DFT results

Task: estimate the transition-state theory on rev-vdW-DF2//r2SCAN+rVV10 result for the reaction C5H10F3OSi* + H* → C5H11F3OSi at a full inhibitor layer of (dimethylamino)dimethyl(3,3,3-trifluoropropyl)silane (bound by SiMe2(C2H4CF3)(NMe2) + H* → SiC5H10F3* + C2H7N; 1.7 per nm²) on amorphous HfO2 with 6.7 OH per nm² (1.19 nm² cell) (remark: r2SCAN+rVV10 missed its lab check on layers' densities and losses; one patch of a glass that a learned potential made).
Answer: Arrhenius activation energy of the forward reaction (250 °C) 0.61 eV, log10 of the rate constant of the forward reaction in s⁻¹ (250 °C) 6.9, Arrhenius activation energy of desorption of the gaseous product (250 °C) 1.26 eV and log10 of the rate constant of desorption of the gaseous product in s⁻¹ (250 °C) 7.4

Task: estimate the transition-state theory on optB88-vdW//r2SCAN+rVV10 result for the reaction C3H9Si* → CH3* + C2H6Si* at a full inhibitor layer of (dimethylamino)trimethylsilane (bound by SiMe3(NMe2) → SiC3H9* + C2H6N*; 1.2 per nm²) on tungsten (110) surface with an ordered (2×1) oxygen adlayer in three-fold hollows at half-monolayer coverage (in-plane cell area 1.70 nm²) (remark: r2SCAN+rVV10 missed its lab check on layers' densities and losses; with estimated vibrations).
Answer: Arrhenius activation energy of the forward reaction (250 °C) 1.85 eV, log10 of the rate constant of the forward reaction in s⁻¹ (250 °C) -4.9 and log10 of the forward rate per site in s⁻¹, ignoring the reverse reaction (250 °C) -4.9

Task: estimate the transition-state theory on rev-vdW-DF2//r2SCAN+rVV10 result for the reaction C2H5S* → C2H5* + S* at a full inhibitor layer of diethyl disulfide (bound by Et2S2 → 2 C2H5S*; 2.6 per nm²) on bare Mo(110) (1.54 nm² cell) (remark: r2SCAN+rVV10 missed its lab check on layers' densities and losses; with estimated vibrations).
Answer: Arrhenius activation energy of the forward reaction (250 °C) 0.40 eV, log10 of the rate constant of the forward reaction in s⁻¹ (250 °C) 9.4 and log10 of the forward rate per site in s⁻¹, ignoring the reverse reaction (250 °C) 9.4

Q: What does transition-state theory on r2SCAN+rVV10 give for the reaction C5H9O2* → C5H9O* + O* at a full inhibitor layer of pivalic acid (bound by tBuCOOH → C5H9O2* + ½ H2; 3.9 per nm²) on TiN (100), bare (in-plane cell area 1.78 nm²) (remark: this method missed its lab check on layers' densities and losses; with estimated vibrations)?
A: The Arrhenius activation energy of the forward reaction (250 °C) is 1.94 eV, the log10 of the prefactor of the forward reaction in s⁻¹ (250 °C) is 13.3, the log10 of the rate constant of the forward reaction in s⁻¹ (250 °C) is -5.3 and the log10 of the forward rate per site in s⁻¹, ignoring the reverse reaction (250 °C) is -5.3.

Q: What does transition-state theory on r2SCAN+rVV10 give for the reaction C5H7O2* + H* → Hacac at a full inhibitor layer of acetylacetone (enol) (bound by Hacac + OH* → C5H7O2* + H2O; 2.5 per nm²) on disordered RuO2 adlayer on Ru(0001) with surface OH coverage of 3.8 per nm² (model of native RuOx on Ru) (in-plane cell area 1.57 nm²) (remark: this method missed its lab check on layers' densities and losses; a higher saddle may lie on the way; a structure isn't fully relaxed; its electronic state is in doubt; one patch of a glass that a learned potential made; other bonds change too)?
A: The Arrhenius activation energy of the forward reaction (250 °C) is 2.17 eV, the log10 of the prefactor of the forward reaction in s⁻¹ (250 °C) is 14.2, the log10 of the rate constant of the forward reaction in s⁻¹ (250 °C) is -6.7 and the log10 of the reverse rate constant in s⁻¹ (250 °C) is 8.4.

Q: What does transition-state theory on optB88-vdW//r2SCAN+rVV10 give for the reaction C4H9S* → C4H8 + SH* at a full inhibitor layer of butanethiol (bound by BuSH → C4H9S* + ½ H2; 5.7 per nm²) on Ir (111), bare (in-plane cell area 1.59 nm²) (remark: r2SCAN+rVV10 missed its lab check on layers' densities and losses; a structure isn't fully relaxed; with estimated vibrations)?
A: The Arrhenius activation energy of the forward reaction (250 °C) is 1.48 eV, the log10 of the rate constant of the forward reaction in s⁻¹ (250 °C) is -1.1 and the log10 of the reverse rate constant in s⁻¹ (250 °C) is 6.0.

Task: estimate the transition-state theory on rev-vdW-DF2//r2SCAN+rVV10 result for the reaction C4H9S* → C4H9* + S* at a full inhibitor layer of butanethiol (bound by BuSH → C4H9S* + H*; 4.4 per nm²) on bare (010) surface plane of NiSi (Pnma indexing, shortest cell edge along b) (in-plane cell area 1.13 nm²) (remark: r2SCAN+rVV10 missed its lab check on layers' densities and losses; a lower path may exist; the slab has a lower form; with estimated vibrations).
Answer: Arrhenius activation energy of the forward reaction (250 °C) 0.48 eV, log10 of the rate constant of the forward reaction in s⁻¹ (250 °C) 8.9 and log10 of the forward rate per site in s⁻¹, ignoring the reverse reaction (250 °C) 8.9

Task: estimate the transition-state theory on optB88-vdW//r2SCAN+rVV10 result for the reaction C4H12NOSi* + H* → C4H13NOSi at a full inhibitor layer of bis(dimethylamino)dimethylsilane (bound by SiMe2(NMe2)2 + H* → SiC4H12N* + C2H7N; 2.0 per nm²) on a-MoO3 surface (4.1 OH nm⁻²) representing the native oxide of molybdenum (in-plane cell area 1.46 nm²) (remark: r2SCAN+rVV10 missed its lab check on layers' densities and losses; one patch of a glass that a learned potential made).
Answer: Arrhenius activation energy of the forward reaction (250 °C) 1.52 eV and log10 of the rate constant of the forward reaction in s⁻¹ (250 °C) -1.4

Q: What does transition-state theory on rev-vdW-DF2//r2SCAN+rVV10 give for the reaction C4H9S* → C4H8 + SH* at a full inhibitor layer of butanethiol (bound by BuSH → C4H9S* + ½ H2; 5.6 per nm²) on Cu (110), bare (in-plane cell area 1.08 nm²) (remark: r2SCAN+rVV10 missed its lab check on layers' densities and losses; other bonds change too; with estimated vibrations)?
A: The Arrhenius activation energy of the forward reaction (250 °C) is 1.50 eV and the log10 of the rate constant of the forward reaction in s⁻¹ (250 °C) is -0.9.

Q: What does transition-state theory on HSE06-D3(BJ)//r2SCAN+rVV10 give for the reaction C7H18NO3Si* + H* → C7H19NO3Si at a full inhibitor layer of (3-aminopropyl)triethoxysilane (bound by APTES + H* → SiC7H18NO2* + C2H6O; 0.9 per nm²) on amorphous Al2O3 surface with an OH density of 7.2 nm⁻² (in-plane cell area 1.11 nm²) (remark: r2SCAN+rVV10 missed its lab check on layers' densities and losses; one patch of a glass that a learned potential made; the slab has a lower form)?
A: The Arrhenius activation energy of the forward reaction (250 °C) is 0.73 eV, the log10 of the rate constant of the forward reaction in s⁻¹ (250 °C) is 6.1, the log10 of the reverse rate constant in s⁻¹ (250 °C) is 11.4, the Arrhenius activation energy of desorption of the gaseous product (250 °C) is 1.96 eV and the log10 of the rate constant of desorption of the gaseous product in s⁻¹ (250 °C) is 0.8.

Task: estimate the transition-state theory on optB88-vdW//r2SCAN+rVV10 result for the reaction C2H5S* → C2H5* + S* at a full inhibitor layer of diethyl sulfide (bound by Et2S → C2H5S* + C2H5*; 2.5 per nm²) on Ru (0001), bare (in-plane cell area 1.57 nm²) (remark: r2SCAN+rVV10 missed its lab check on layers' densities and losses; with estimated vibrations).
Answer: Arrhenius activation energy of the forward reaction (250 °C) 0.48 eV, log10 of the rate constant of the forward reaction in s⁻¹ (250 °C) 8.7 and log10 of the forward rate per site in s⁻¹, ignoring the reverse reaction (250 °C) 8.7

Q: What does transition-state theory on rev-vdW-DF2//r2SCAN+rVV10 give for the reaction C5H14NSi* → CH2* + C4H12NSi* at a full inhibitor layer of (dimethylamino)trimethylsilane (bound by SiMe3(NMe2) → SiC5H14N* + ½ H2; 2.0 per nm²) on bare Rh(111) (0.99 nm² cell) (remark: r2SCAN+rVV10 missed its lab check on layers' densities and losses; its electronic state is in doubt; r2SCAN+rVV10's magnetism here may be an artefact; with estimated vibrations)?
A: The Arrhenius activation energy of the forward reaction (250 °C) is 0.20 eV, the log10 of the rate constant of the forward reaction in s⁻¹ (250 °C) is 11.0 and the log10 of the forward rate per site in s⁻¹, ignoring the reverse reaction (250 °C) is 11.0.